orthorhombic Zn₂AlO₂N (space group Cmc2₁), indium substitutional on zinc by r2SCAN with HSE06 band edges (remark: further charges may be stable) → number of singly occupied orbitals in the +1 charge state 0.00, number of singly occupied orbitals in the 0 charge state 1